Simulation summary

Crystal, Case, Theory, Remark, Harmonic Gibbs free energy of adsorption at 10 Pa and 200 °C [eV], Harmonic Gibbs free energy of adsorption at 10 Pa and 300 °C [eV], Harmonic Gibbs free energy of adsorption at 10 Pa and 400 °C [eV]
cyclo[CH2CH2CH2CH2CH2]* on Si-terminated PtSi(011) (lattice axes b < a < c), -, r²SCAN+rVV10//rev-vdW-DF2, the same calculation in rev-vdW-DF2 missed its lab check on binding energies, 0.67, 0.90, 1.13
Si(CH3)3(OC(CH3)(CHC(CH3)(O)))/Mo(110), -, rev-vdW-DF2, this method missed its lab check on binding energies, -1.75, -1.40, -1.05
SiH3CH3 adsorbed at the Ru/Si-terminated (110) face of CsCl-type RuSi, -, r²SCAN+rVV10//rev-vdW-DF2, the same calculation in rev-vdW-DF2 missed its lab check on binding energies, -0.67, -0.42, -0.18
CHCCHCO adsorbed on Rh(111), -, r²SCAN+rVV10//rev-vdW-DF2, the same calculation in rev-vdW-DF2 missed its lab check on binding energies; the slab's lower magnetic state isn't used, -3.10, -2.78, -2.46
SiHBr3 adsorbed on Mo/Si-terminated tetragonal MoSi2(110), -, optB88-vdW//rev-vdW-DF2, the same calculation in rev-vdW-DF2 missed its lab check on binding energies, -1.12, -0.86, -0.60
adsorbed Si3H8 on Si-terminated TaSi2(10-12), -, r²SCAN+rVV10//rev-vdW-DF2, "the same calculation in rev-vdW-DF2 missed its lab check on binding energies; some starts fell apart, so it may be short-lived", 0.15, 0.44, 0.72
Ru(cymene)(tmm) adsorbed on Ru(0001), "cymene: p-cymene, tmm: trimethylenemethane", r²SCAN+rVV10//rev-vdW-DF2, the same calculation in rev-vdW-DF2 missed its lab check on binding energies, -0.93, -0.64, -0.35
SiCl2(CH3)2 adsorbed on Ni(111), -, rev-vdW-DF2, this method missed its lab check on binding energies, 0.66, 0.90, 1.14
adsorbed RuI3 on Al-terminated RuAl(100), -, RPBE//rev-vdW-DF2, "the same calculation in rev-vdW-DF2 missed its lab check on binding energies; some starts fell apart, so it may be short-lived", -2.94, -2.64, -2.35
Al(iPr2AMD)(CH3)2 adsorbed on NiAl(110) with mixed Al–Ni termination, "iPr-amd: N,N'-diisopropylacetamidinate", r²SCAN+rVV10//rev-vdW-DF2, the same calculation in rev-vdW-DF2 missed its lab check on binding energies, 0.56, 0.85, 1.14
WBr4 adsorbed on Si-terminated t-WSi2(112), -, rev-vdW-DF2, this method missed its lab check on binding energies; the surface itself rearranges, -1.81, -1.52, -1.24
SiH3CH3 adsorbed on Ni-terminated δ-Ni2Si(100) (axes b < a < c), -, r²SCAN+rVV10//rev-vdW-DF2, the same calculation in rev-vdW-DF2 missed its lab check on binding energies, -0.90, -0.66, -0.42
Co(CO)4 adsorbed on Al/Co-terminated CoAl(110), -, optB88-vdW//rev-vdW-DF2, "the same calculation in rev-vdW-DF2 missed its lab check on binding energies; some starts fell apart, so it may be short-lived", -2.32, -2.02, -1.73
CuCl adsorbed on Al-terminated θ-CuAl2(001), -, rev-vdW-DF2, "this method missed its lab check on binding energies; some starts fell apart, so it may be short-lived", -2.13, -1.89, -1.65
Al(CH3)2Cp adsorbed on Al/Ir-terminated IrAl(110), -, r²SCAN+rVV10//rev-vdW-DF2, the same calculation in rev-vdW-DF2 missed its lab check on binding energies, -1.97, -1.62, -1.28
adsorbed CH3CH2OH on Cu(111), -, rev-vdW-DF2, this method missed its lab check on binding energies, 0.68, 0.91, 1.14
SiH3OC(CH3)(CHC(CH3)(O)) on Ir(111), -, optB88-vdW//rev-vdW-DF2, "the same calculation in rev-vdW-DF2 missed its lab check on binding energies; a lower, chelated state may have been missed", -0.13, 0.17, 0.46
CH3NCH2 adsorbed on Si-terminated C49-TiSi2(021) (axes a < c < b), -, optB88-vdW//rev-vdW-DF2, the same calculation in rev-vdW-DF2 missed its lab check on binding energies, -0.28, 0.00, 0.28
adsorbed CH3CCH on Al-terminated Al3Ti(110), -, r²SCAN+rVV10//rev-vdW-DF2, the same calculation in rev-vdW-DF2 missed its lab check on binding energies, -0.86, -0.59, -0.32
NiCp2 adsorbed on Si-terminated NiSi2(111), -, rev-vdW-DF2, this method missed its lab check on binding energies, 0.24, 0.54, 0.84
adsorbed SiCl3OH on Si-terminated Mo3Si(110), -, r²SCAN+rVV10//rev-vdW-DF2, the same calculation in rev-vdW-DF2 missed its lab check on binding energies, 0.64, 0.90, 1.16
CO2 adsorbed on Si-terminated Mo5Si3(110), -, r²SCAN+rVV10//rev-vdW-DF2, the same calculation in rev-vdW-DF2 missed its lab check on binding energies, 0.44, 0.69, 0.93
adsorbed BHCl2 on Co(0001), -, optB88-vdW//rev-vdW-DF2, the same calculation in rev-vdW-DF2 missed its lab check on binding energies, -0.30, -0.05, 0.21
SiHCl3 adsorbed on Si-terminated MnP-type RhSi(011) (axes b < a < c), -, r²SCAN+rVV10//rev-vdW-DF2, the same calculation in rev-vdW-DF2 missed its lab check on binding energies, 0.62, 0.86, 1.09